thermal ALD of NiSi on Ni/Si-terminated NiSi(010) (axes b < a < c) from NiCp(NO), then SiCl4, then H2, doses: 10 Pa for 2 s then 100 Pa for 10 s then 100 Pa for 10 s, with 5 s purges
functional: a mean-field microkinetic model on RPBE//rev-vdW-DF2 (worse than guessing on published processes)
remark: this model missed its lab check; growth from the precursor alone may be false; the model has no sink for the precursor's carbon, so any that stays limits growth; saturation is unsure, as dense layers rebuild the surface; self-limited growth, off the film's composition
net Ni gain per ALD cycle at a substrate temperature of 400 °C: 0.23 atoms/nm²
net Si gain per ALD cycle at a substrate temperature of 400 °C: 0.00 atoms/nm²

thermal ALD of Ni on Ni(111) using NiCl2 and Si2H6, doses: 10 Pa for 2 s then 100 Pa for 10 s, with 5 s purges
functional: a mean-field microkinetic model on r2SCAN+rVV10//rev-vdW-DF2 (worse than guessing on published processes)
remark: this model missed its lab check; growth may be false or begin too cold, as the functionals may put it too far downhill; some by-products' volatility is assumed; self-limited growth, with solid Ni2Si favoured
net Ni gain per ALD cycle at a substrate temperature of 100 °C: 9.9 atoms/nm²
net Ni gain per ALD cycle at a substrate temperature of 200 °C: 19 atoms/nm²